Simulation summary

## wurtzite CdS (P63mc), neutral Cd vacancy, 36-atom cell, Cd-rich
DFT (PBEsol) results
formation enthalpy: 4.06 eV

## tetragonal RhCuAl₄ (I422, #97), neutral Al antisite on the Cu site (AlCu), 24 atoms per supercell, pure elements as reference
TPSS results
remark: doubtful: it includes the strain energy of another functional's geometry
formation enthalpy: 0.42 eV

## A15 Nb₃Ga, neutral missing Nb atom (VNb), Nb-rich limit, 32-atom supercell
MACE-MPA-0 (machine-learned potential) results
formation enthalpy: 2.06 eV

## rhombohedral GaAlO₃ (R3m, #160), neutral missing Ga atom (VGa) (6-fold site), 40 atoms per supercell, pure elements as reference
DFT (PBEsol) results
formation enthalpy: 8.92 eV

## cubic Ca₃PI₃ (Pm-3m, #221), neutral missing I atom (VI), 28 atoms per supercell, pure elements as reference
MACE-MPA-0 (machine-learned potential) results
formation enthalpy: 3.20 eV

## rhombohedral ordered Na₀.₅Li₀.₅Ta₀.₅Nb₀.₅O₃ (R3, #146), neutral Nb antisite on the Na site (NbNa), 40 atoms per supercell, pure elements as reference
SevenNet-l3i5 (machine-learned potential) results
formation enthalpy: 3.20 eV

## orthorhombic Ge₂Si (F222, #22), neutral missing Ge atom (VGe) (next to 4 Si), -1% biaxial strain in the (110) plane (cubic {100}), 30-atom supercell, Si-rich conditions
PET-OMAD-S (machine-learned potential) results
formation enthalpy: 2.94 eV

## SnGe2Si3N8 (Pm), neutral Si vacancy (site 3 of 3), 28-atom cell, from the pure elements
PBE+D3(BJ) results
remark: doubtful: it includes the strain energy of another functional's geometry
formation enthalpy: 10.49 eV

## orthorhombic RhCuAl₂ (Pmm2, #25), neutral Rh antisite on the Al site (RhAl) (next to 6 Cu and 2 Rh), 24 atoms per supercell, pure elements as reference
SevenNet-l3i5 (machine-learned potential) results
remark: doubtful: it relaxed to a cell whose proportions differ from the given one's by over 8%
formation enthalpy: 0.03 eV

## tetragonal ordered Ba₀.₅Sr₀.₅TiO₃ (P4/mmm, #123), neutral H interstitial (Hᵢ), 30 atoms per supercell, pure elements as reference
MACE-MPA-0 (machine-learned potential) results
formation enthalpy: 2.18 eV

## cubic nickel (Ni) (Fm-3m, #225), neutral Ni self-interstitial (Niᵢ), 27 atoms per supercell, pure elements as reference
MEAM (force field) results
formation enthalpy: 7.14 eV

## trigonal TaMoS₂Se₂ (P3m1, #156), neutral missing Mo atom (VMo), 24 atoms per supercell, pure elements as reference
SevenNet-l3i5 (machine-learned potential) results
remark: doubtful: it includes the strain energy of another functional's geometry
formation enthalpy: 4.23 eV

## CoNiSi4 (Imma), neutral Ni vacancy (site 2 of 2), 24-atom cell, from the pure elements
PET-OMat-S (machine-learned potential) results
formation enthalpy: 2.68 eV

## tetragonal ordered InAs₀.₈Sb₀.₂ (I-4, #82), neutral Sb antisite on the As site (SbAs), 30 atoms per supercell, pure elements as reference
DFT (PBE) results
remark: doubtful
formation enthalpy: 0.33 eV

## Sn3SiO8 (Immm), neutral O vacancy (next to 1 Si and 2 Sn), 36-atom cell, from the pure elements
MACE-MPA-0 (machine-learned potential) results
formation enthalpy: 3.78 eV

## orthorhombic ordered Ga₀.₅Al₀.₅As₀.₅Sb₀.₅ (Pmm2, #25), neutral missing Al atom (VAl), 32 atoms per supercell, pure elements as reference
PBE+D3(BJ) results
remark: doubtful: it includes the strain energy of another functional's geometry
formation enthalpy: 2.70 eV